First-principles data

We ran r²SCAN+U on the manganese iron fluoride MnFe4F15 (C2/c, No. 15) and found that its largest altermagnetic splitting is 0.15 eV, its mean altermagnetic splitting is 0.057 eV and its lead of the best altermagnetic order over the best other is 9.7 meV per magnetic atom. When LiFeO2 (Pnma) is calculated with r²SCAN+U, the largest altermagnetic splitting is 0.24 eV, the mean altermagnetic splitting is 0.030 eV and the lead of the best altermagnetic order over the best other is 15.8 meV per magnetic atom. When the lithium osmium tungsten oxide LiOsWO6 (P-421m, No. 113) is calculated with r2SCAN, the largest altermagnetic splitting is 0.71 eV, the mean altermagnetic splitting is 0.167 eV and the lead of the best altermagnetic order over the best other is -0.6 meV per magnetic atom. When Fe2O5As (C2/c, No. 15) is calculated with r²SCAN+U, the largest altermagnetic splitting is 0.42 eV and the mean altermagnetic splitting is 0.089 eV. We ran r2SCAN on AgCuMnTe2 (Cc) and found that its largest altermagnetic splitting is 0.39 eV, its mean altermagnetic splitting is 0.066 eV and its lead of the best altermagnetic order over the best other is 19.9 meV per magnetic atom. When the rubidium copper nickel fluoride Rb2CuNiF6 (C2, No. 5) is calculated with r²SCAN+U, the largest altermagnetic splitting is 0.30 eV, the mean altermagnetic splitting is 0.089 eV and the lead of the best altermagnetic order over the best other is 0.2 meV per magnetic atom. When FeBr2F (C2/c, No. 15) is calculated with r²SCAN+U+rVV10, the largest altermagnetic splitting is 0.38 eV, the mean altermagnetic splitting is 0.034 eV and the lead of the best altermagnetic order over the best other is 43.6 meV per magnetic atom. We ran r²SCAN+U on VFeO3F (Cc, No. 9) and found that its largest altermagnetic splitting is 0.65 eV, its mean altermagnetic splitting is 0.075 eV and its lead of the best altermagnetic order over the best other is 5.8 meV per magnetic atom. We ran r2SCAN on the indium osmium oxide InOsO4 (I41md, No. 109) and found that its largest altermagnetic splitting is 0.53 eV, its mean altermagnetic splitting is 0.114 eV and its lead of the best altermagnetic order over the best other is 117.3 meV per magnetic atom. We ran r2SCAN on NiCuTe2O8 (P21/c, No. 14) and found that its largest altermagnetic splitting is 0.23 eV, its mean altermagnetic splitting is 0.037 eV and its lead of the best altermagnetic order over the best other is 1.4 meV per magnetic atom. We ran r²SCAN+U on rutile-type MnF2 and found that its largest altermagnetic splitting is 0.24 eV, its mean altermagnetic splitting is 0.058 eV and its lead of the best altermagnetic order over the best other is 5.1 meV per magnetic atom. We ran r2SCAN on the sodium strontium copper fluoride NaSrCu2F7 (C2/c, No. 15) and found that its largest altermagnetic splitting is 0.14 eV, its mean altermagnetic splitting is 0.031 eV and its lead of the best altermagnetic order over the best other is 1.5 meV per magnetic atom. We ran r²SCAN+U on PrMoO3 (Pnma) and found that its largest altermagnetic splitting is 0.16 eV, its mean altermagnetic splitting is 0.016 eV and its lead of the best altermagnetic order over the best other is 9.6 meV per magnetic atom. When Cr2CsCl4F3 (I41/amd, No. 141) is calculated with r²SCAN+U+rVV10, the largest altermagnetic splitting is 0.21 eV, the mean altermagnetic splitting is 0.043 eV and the lead of the best altermagnetic order over the best other is 6.4 meV per magnetic atom. We ran r²SCAN+U on Fe2GeO4F (C2/c) and found that its largest altermagnetic splitting is 0.37 eV, its mean altermagnetic splitting is 0.099 eV and its lead of the best altermagnetic order over the best other is 8.0 meV per magnetic atom. We ran r²SCAN+U on the nickel iron chloride Ni2FeCl6 (P42/mnm, No. 136) and found that its largest altermagnetic splitting is 0.36 eV, its mean altermagnetic splitting is 0.060 eV and its lead of the best altermagnetic order over the best other is 17.7 meV per magnetic atom. When rutile FeF2 (P42/mnm) is calculated with r²SCAN+U, the largest altermagnetic splitting is 0.06 eV, the mean altermagnetic splitting is 0.014 eV and the lead of the best altermagnetic order over the best other is 5.0 meV per magnetic atom. When the copper magnesium oxide Cu3Mg5O8 (Pccm, No. 49) is calculated with r2SCAN, the largest altermagnetic splitting is 0.10 eV, the mean altermagnetic splitting is 0.013 eV and the lead of the best altermagnetic order over the best other is 4.6 meV per magnetic atom. We ran r²SCAN+U+rVV10 on VCrICl3 (C2/c, No. 15) and found that its largest altermagnetic splitting is 0.31 eV, its mean altermagnetic splitting is 0.047 eV and its lead of the best altermagnetic order over the best other is 7.3 meV per magnetic atom. We ran r2SCAN on MnCsHO (Ima2, No. 46) and found that its largest altermagnetic splitting is 0.12 eV, its mean altermagnetic splitting is 0.013 eV and its lead of the best altermagnetic order over the best other is 5.0 meV per magnetic atom. We ran r²SCAN+U+rVV10 on NiSb2O4 (P42/mbc) and found that its largest altermagnetic splitting is 0.25 eV, its mean altermagnetic splitting is 0.033 eV and its lead of the best altermagnetic order over the best other is 3.3 meV per magnetic atom. We ran r²SCAN+U on MnO5Se (C2/c, No. 15) and found that its largest altermagnetic splitting is 0.21 eV, its mean altermagnetic splitting is 0.045 eV and its lead of the best altermagnetic order over the best other is 0.3 meV per magnetic atom. When the potassium titanium fluoride KTiF3 (Pnma, No. 62) is calculated with r²SCAN+U, the largest altermagnetic splitting is 0.02 eV, the mean altermagnetic splitting is 0.003 eV and the lead of the best altermagnetic order over the best other is 1.1 meV per magnetic atom. When LiCo2F5 (I41/amd) is calculated with r²SCAN+U, the largest altermagnetic splitting is 0.29 eV, the mean altermagnetic splitting is 0.052 eV and the lead of the best altermagnetic order over the best other is 2.1 meV per magnetic atom. When the yttrium manganese iron oxide Y4MnFe3O12 (P21/c, No. 14) is calculated with r2SCAN, the largest altermagnetic splitting is 0.47 eV, the mean altermagnetic splitting is 0.175 eV and the lead of the best altermagnetic order over the best other is 11.3 meV per magnetic atom. When NaMnF3 (Imma) is calculated with r2SCAN, the largest altermagnetic splitting is 0.02 eV, the mean altermagnetic splitting is 0.003 eV and the lead of the best altermagnetic order over the best other is 11.2 meV per magnetic atom. When the scandium chromium nitride ScCrN2 (Fmmm, No. 69) is calculated with r²SCAN+rVV10, the largest altermagnetic splitting is 0.29 eV, the mean altermagnetic splitting is 0.056 eV and the lead of the best altermagnetic order over the best other is 9.1 meV per magnetic atom. When Mn3Se2S (Cmcm, No. 63) is calculated with r2SCAN, the largest altermagnetic splitting is 0.97 eV, the mean altermagnetic splitting is 0.212 eV and the lead of the best altermagnetic order over the best other is 30.9 meV per magnetic atom. We ran r²SCAN+U on PdF2-type CoF2 and found that its largest altermagnetic splitting is 0.15 eV, its mean altermagnetic splitting is 0.025 eV and its lead of the best altermagnetic order over the best other is 0.1 meV per magnetic atom. When the cesium copper iron sulfide CsCuFe2S4 (Cm, No. 8) is calculated with r2SCAN, the largest altermagnetic splitting is 0.35 eV, the mean altermagnetic splitting is 0.101 eV and the lead of the best altermagnetic order over the best other is 0.0 meV per magnetic atom. We ran r²SCAN+U on FeCO3 (C2/c, No. 15) and found that its largest altermagnetic splitting is 0.11 eV, its mean altermagnetic splitting is 0.025 eV and its lead of the best altermagnetic order over the best other is 2.8 meV per magnetic atom. When the lithium iron palladium fluoride Li3Fe2PdF12 (I41md, No. 109) is calculated with r²SCAN+U, the largest altermagnetic splitting is 0.55 eV, the mean altermagnetic splitting is 0.217 eV and the lead of the best altermagnetic order over the best other is 3.4 meV per magnetic atom.